Calculated properties

According to rev-vdW-DF2, CH3CH2OH coadsorbed with acac on Mo(110) (acac preadsorbed at 2.3 nm⁻²) (1.75 nm² cell, acac: acetylacetonate) (remark: this method missed its lab check on clean surfaces; the layer has a lower arrangement that the search missed) has an adsorption energy (negative if bound) of -0.92 eV.
According to BEEF-vdW on rescaled rev-vdW-DF2 geometries, S in-diffusion at Sc-terminated ScSi(010) (lattice parameters c < a < b, S coverage 1.7 nm⁻², from the lowest-energy surface site to the lowest-energy site no deeper than 2.15 Å) (remark: not checked against measurements; run without spin, though it may be magnetic; a whole plane shifted sideways, so it may depend on the slab's size; a lower route may have been missed; the saddle leads to a state with a displaced host atom) has an overall barrier (without zero-point energy) of 4.03 eV.
According to PBEsol on r2SCAN geometries, a substitutional bismuth impurity at the silicon site in tetragonal WSi2 (I4/mmm) (remark: not checked against measurements; may not be converged with the cell's size) has a solution energy (against bulk Bi and bulk Si) of 4.48 eV.
According to DFT (r2SCAN), an O atom (bonded to 2 Ga and 1 Zn at 1.84 to 1.92 Å) in amorphous Ga-Zn-O with Ga:Zn = 5:1 (sample 5, generated by quenching, no defect introduced) (remark: such values missed their lab check; a learned potential made the glass) has a quadrupole coupling C_Q of ¹⁷O of 4.76 MHz and a field-gradient asymmetry η of 0.58.